First-principles data

[SOGGA11] Mo₂BC (molybdenum borocarbide) [Cmcm], P(C), 1 out of 8: electronic density of states near the Fermi level (within about 0.4 eV) = 0.395 states/eV per atom
[SOGGA] (112̄0) PdCu₂Sn₂ surface [P6̄m2], 8.8 Å thin film (remark: doubtful): electronic density of states near the Fermi level (within about 0.2 eV) = 0.492 states/eV per atom
[DFT-r2SCAN] (100) CrFe₂Rh surface [I4/mmm], 5.4 Å thin film (remark: doubtful): electronic density of states near the Fermi level (within about 0.2 eV) = 0.681 states/eV per atom, spin polarisation near the Fermi level = -29.88 %, maximum site-projected spin moment = 3.799 Bohr magnetons
[DFT (LDA)] CdTe (cadmium telluride), Pd(Cd), 1 out of 16: calculated occupied-unoccupied gap = 0.000 eV
[DFT-r2SCAN] TlNbOF4 [C2], (100) surface, 4.6 Å film: calculated lowest direct band-gap energy E_dir = 4.820 eV
[B3LYP] perovskite zinc metagermanate [Pnma], Ag(Ge), 1 out of 8 (remark: doubtful): calculated largest energy gap near the Fermi level = 1.882 eV
[r2SCAN+rVV10] Sr2RuGa3 [P63/mmc]: electronic density of states near the Fermi level (within about 0.4 eV) = 0.536 states/eV per atom
[DFT-HSE06] Ba₄HfZrO₈ [Cmmm]: calculated E_gap = 4.82 eV
[MS1] Ca₄PdAg [P4/mcc], Pt(Pd), 1 out of 4 (remark: doubtful: it includes the strain energy of another functional's geometry): energy of substitution = -0.52 eV
[DFT-PBEsol] TiTaO4 [P2/c], (010) surface, 16.9 Å film: electronic density of states near the Fermi level (within about 0.2 eV) = 0.501 states/eV per atom, spin polarisation near the Fermi level = 85.22 %, maximum site-projected spin moment = 0.639 Bohr magnetons
[DFT-HSE06] LaOH [R-3m]: cell parameter a = 4.027 Å, unit-cell edge length c = 20.01 Å, calculated density = 5.529 g/cm³, mean nearest-neighbour (NN) spacing = 2.452 Å, shortest interatomic distance d_min = 2.401 Å
[DFT-r2SCAN] AgTeO₃ [P2₁/m], As(Te) (6-fold site), 1 out of 8: energy of substitution = 0.04 eV